RPBE//r2SCAN+rVV10 predicts that the etch step (*O)SiF3 + Cl2(g) → *OCl + SiClF3(g) (Cl2 breaking the last Si-O back bond; once the site has reacted with 1 HF) on SiO2(0001) (α-quartz) bearing 9.7 F nm⁻² (1.44 nm² slab cell) (remark: r2SCAN+rVV10 missed its lab check on barriers; a lower path may exist) has an Ea from the adsorbed state of 2.76 eV, a transition state energy with respect to the separated reactants of 2.89 eV, a reverse barrier height referenced to the adsorbed products of 1.51 eV and an overall barrier height with desorption, max(Ej − Ei) for state j after state i of 2.89 eV.
ωB97M-V//ωB97X-D3(BJ) predicts that the gas-phase protolysis Hf(N(CH3)2)3Cp + N2H4 → Hf(N(CH3)2)3(NH2NH) + CpH (remark: this method missed its lab check on transition metals' reaction enthalpies) has an enthalpy change from reactants to products at 298 K of 55.3 kJ mol⁻¹, a Gibbs free energy of reaction at 100 °C and 1 bar of 44.6 kJ mol⁻¹, a Gibbs free energy of reaction at 200 °C and 1 bar of 41.9 kJ mol⁻¹, a Gibbs free energy of reaction at 300 °C and 1 bar of 39.3 kJ mol⁻¹ and a Gibbs free energy of reaction at 400 °C and 1 bar of 36.7 kJ mol⁻¹.
LAK on r2SCAN geometries gives an O atom (bonded to 1 Ga and 2 Zn; 2.94 Å from the defect) at an O vacancy holding one H (charge +1; as H on metal; the missing O was bonded to 1 Ga and 3 Zn; nearest metals Ga at 1.7 Å, Zn at 2.2 Å, Zn at 2.3 Å, Zn at 2.6 Å and Zn at 3.4 Å) in amorphous Ga-Zn oxide (Ga:Zn = 1:2) (remark: such values missed their lab check; a learned potential made the glass) a ¹⁷O quadrupolar coupling constant C_Q of 4.37 MHz.
GGA-PBEsol gives the band of the Mo-F stretch of F bonded to Mo (mixed with the Al-O stretch of OH bonded to two Al; one mode per cell) at the reacting site before the step O-H* + (O)2MoF4* → (O)3MoF3* + HF (earlier: MoF6 binds at O-H and loses F as HF, then the grafted group loses F as HF to another O-H) on (0001)-oriented α-Al2O3 with a hydroxylated surface (15.3 bridging OH sites/nm²) (1.4 nm² per periodic cell) (remark: such values missed their lab check in r2SCAN+rVV10; less sure, as it couples to atoms that were held) a harmonic frequency of 567 cm⁻¹.
optB88-vdW//rev-vdW-DF2 predicts that H loss from adsorbed HCOOH to give HCOO* and H* on Rh(211) after preadsorption of 1.7 C5H5 per nm² (slab cell with a surface area of 1.78 nm²) (remark: the same calculation in rev-vdW-DF2 missed its lab check on clean surfaces' barriers; the search may have missed a lower arrangement of the layer) has an activation energy (Ea) relative to the adsorbed reactant state of 0.27 eV and an activation barrier for the back reaction starting from separately adsorbed products of 1.21 eV.
r2SCAN+rVV10 gives Mo(CO)6 on a chlorinated rutile TiO2(110) slab with 2.6 terminal and 2.6 bridging Cl per square nanometre (non-dissociative adsorption, θ = 0.87 nm⁻²) a sum of the net atomic Bader charges over the adsorbate of 0.02 e and a change in vacuum level on adsorption of -0.53 eV.
PBEsol ΔSCF on r2SCAN+rVV10 geometries gives a Cl atom (bonded to Ta; Cl-Ta 2.32 Å) of intact adsorbed TaCl5 on bare monoclinic-phase HfO2 (-111) substrate (θ = 0.76 nm⁻²) (remark: its lab check passed, but had no case like this) a binding energy Eb of the chlorine 2p3/2 level with respect to the vacuum level of the surface without adsorbates (calibrated to one measured line) of 203.82 eV.
GGA-PBEsol predicts that In atom migration along the coincidence-matched Cu(111)/TiN(111) heterointerface with N-terminated TiN (4:3 supercell match, relative rotation 30°, with the strain (-2.4% and -2.4%) applied to TiN) (remark: the same calculation in r2SCAN missed its lab check; an idealized interface) has an activation enthalpy of diffusion in the [-101] direction, including any defect formation enthalpy of 1.07 eV, an activation enthalpy of diffusion in the [1-21] direction, including any defect formation enthalpy of 1.07 eV, a minimum activation energy over directions, referenced to bulk diffusion of -0.73 eV and a ΔQ + E_seg for the direction of lowest activation energy, with ΔQ = Qgb − Q_bulk of -0.76 eV.
optB88-vdW//rev-vdW-DF2 predicts that the elementary step RuCl4(ads) + Al(ads) → RuCl3(ads) + AlCl(ads) on Al-terminated RuAl(100) at a precoverage of 14.9 Al nm⁻² (slab cell with a surface area of 1.07 nm²) (remark: the same calculation in rev-vdW-DF2 missed its lab check on clean surfaces' barriers; the layer is metastable; the clean surface's value is doubtful; the barrier may be too low, as DFT didn't follow the whole path; only an estimate, as no saddle converged; further bonds break past the saddle) has a coverage-induced shift of the transition-state energy from its clean-surface value, both relative to the gas phase of 0.61 eV.
HSE gives the beryllium–iron complex (Be_i–Fe_Ga) in wurtzite GaN (P63mc) (charge +1, spin 2, about Cs symmetry, nucleus: Ga with 4 N at 1.94 to 1.95 Å, 2.9 Å from the atom with the most spin) (remark: the isotropic part lacks core polarization) a ⁶⁹Ga isotropic hyperfine coupling of 7.36 MHz and an anisotropic part (A∥ − a_iso)/2 of the ⁶⁹Ga hyperfine interaction of 0.85 MHz.
r2SCAN+rVV10//rev-vdW-DF2 predicts that the reaction Ru(C6H6)(chd)* → Ru(cyclo[CH2CHCHCHCHCH])(C6H6)* + H* on Ru(10-15) precovered with 5.9 O per nm² (1.69 nm² cell, chd: 1,3-cyclohexadiene) (remark: the same calculation in rev-vdW-DF2 missed its lab check on clean surfaces' barriers; the layer rearranges into a higher form than its reference, and a lower one may exist; an adsorbate's ring lies on the surface, and has nearly left its metal; the barrier may be far too high, as the path may not begin at the reactant's lowest pose; the search may have missed a lower arrangement of the layer; the barrier may be too low, as DFT didn't follow the whole path) has an activation energy (Ea) relative to the adsorbed reactant state of 0.62 eV.
r2SCAN+rVV10//rev-vdW-DF2 predicts that the reaction IrCp(CO)2* → Ir(cyclo[CCHCHCHCH])(CO)2* + H* on Ir(100) (remark: the same calculation in rev-vdW-DF2 missed its lab check; it probably has a faster way to split) has a transition-state level on the energy profile, with the gas-phase reactant as zero of -4.68 eV.
HSE gives the tin–lithium complex (Sn_Ga–Li_Ga) in beta-Ga2O3 (C2/m) (charge-state-specific ground-state geometry) (remark: not checked against measurements) a lowest principal value of the force dipole tensor at defect charge q = -1, Fermi level at the top of the valence band (positive when it dilates the crystal) of 9.0 eV, an intermediate principal component of the defect elastic dipole in charge state -1, Fermi energy at the valence-band maximum, positive for a defect that expands the host of 9.4 eV and a P1 in the -1 charge state for EF = Ev (elastic dipole principal values ordered P1 ≥ P2 ≥ P3, positive for dilatation of the crystal) of 10.8 eV.
LAK on r2SCAN geometries gives InN (P63mc) with Ge on 2.78% of the In sites (8.9×10²⁰ cm⁻³) (periodic array of neutral dopants, at the undoped r2SCAN lattice, no spin-orbit coupling) (remark: the same calculation in HSE06 missed its lab check) a height of the Fermi level above the valence band top of 1.818 eV, an upward shift of the absorption onset energy of 1.626 eV, an optical effective mass of the conduction electrons of 0.413 m_e and a bare plasma energy of 1.72 eV.
r2SCAN on r2SCAN+rVV10 geometries predicts that a surface Zn atom (bonded to 4 O; 1.3 Å below the adsorbate-free surface's top heavy atom; one of 2 alike) beside intact adsorbed H2O on hydroxyl-terminated wurtzite ZnO(0001) with bridging OH at a surface density of 5.6 nm⁻² (θ = 0.92 nm⁻²) (remark: the slab has an unscreened polarization field; a bond of the surface opens) has a net Bader charge of the zinc atom in the ground state of 1.29 e, a net Bader charge of the core-ionized zinc atom, core-hole charge included of 1.85 e and an initial-state Zn 2p3/2 CLS range over like atoms (max − min) of 0.08 eV.
r²SCAN predicts that a Ga atom (bonded to 4 O at 1.82 to 1.85 Å) (the higher in coupling of 2 such) in a-In–Ga–Zn–O with cation ratio In:Ga:Zn = 1:2:1 (defect-free, melt-quenched sample 6) (remark: such values missed their lab check; a learned potential made the glass) has a C_Q(⁷¹Ga) of 18.5 MHz and an asymmetry parameter η of the electric field gradient tensor of 0.68.